{"formula": "rhombohedral Ti8Ta6Al", "sg": "R-3, No. 148", "xc": "DFT (r2SCAN)", "lattice parameter along the a axis [Å]": 7.308, "unit-cell edge length c [Å]": 17.00, "ρ [g/cm^3]": 9.478, "mean distance to the closest neighbouring atom [Å]": 2.730, "smallest interatomic separation [Å]": 2.715}
{"formula": "ZrSnS2Te2", "case": "P substituting for S (next to 2 Sn and 1 Zr) in a sheet, 1 in 12", "xc": "DFT (r2SCAN)", "lattice parameter along the a axis [Å]": 3.795, "unit cell dimension b [Å]": 6.929, "thickness t measured between outermost atomic centres [Å]": 3.498, "average bond length at the dopant site (3 nearest neighbors) [Å]": 2.581, "areal strain based on area per atom [%]": 0.027}
{"formula": "cubic CrCo2Ga", "sg": "Fm-3m, No. 225", "case": "Mn_Cr defect, 1 of 8 replaced", "xc": "DFT-PBEsol", "lattice parameter along the a axis [Å]": 5.642, "average bond length at the dopant site (8 nearest neighbors) [Å]": 2.459, "relative change in volume per atom [%]": -0.047}
{"formula": "CoPt5", "sg": "Amm2", "case": "Pd substituting for Pt (site 3 of 5), 1 in 30", "xc": "DFT-PBEsol", "lattice parameter along the a axis [Å]": 4.539, "unit cell dimension b [Å]": 2.717, "unit-cell edge length c [Å]": 14.12, "average bond length at the dopant site (12 nearest neighbors) [Å]": 2.723, "relative change in volume per atom [%]": -0.130}
{"formula": "orthorhombic BaAuSn", "sg": "Imm2, No. 44", "xc": "DFT (r2SCAN)", "lattice parameter along the a axis [Å]": 4.989, "unit cell dimension b [Å]": 8.258, "unit-cell edge length c [Å]": 8.556}
{"formula": "hexagonal TiCu2Al", "sg": "P6_3/mmc, No. 194", "xc": "DFT (r2SCAN)", "lattice parameter along the a axis [Å]": 4.107, "unit-cell edge length c [Å]": 7.587, "ρ [g/cm^3]": 6.050, "mean distance to the closest neighbouring atom [Å]": 2.482, "smallest interatomic separation [Å]": 2.447}
{"formula": "monoclinic Sc2Se3", "sg": "C2/c, No. 15", "case": "Y_Sc defect (site 1 of 2), 1 of 12 replaced", "xc": "DFT (r2SCAN)", "lattice parameter along the a axis [Å]": 6.815, "unit cell dimension b [Å]": 11.51, "unit-cell edge length c [Å]": 6.674, "average bond length at the dopant site (6 nearest neighbors) [Å]": 2.809, "relative change in volume per atom [%]": 1.754}
{"formula": "rhombohedral Ti5Ta3C4", "sg": "R3m, No. 160", "case": "Sc_Ti defect (site 1 of 3), 1 of 20 replaced", "xc": "DFT (r2SCAN)", "lattice parameter along the a axis [Å]": 6.125, "unit-cell edge length c [Å]": 15.02, "average bond length at the dopant site (3 nearest neighbors) [Å]": 2.263, "relative change in volume per atom [%]": 0.806}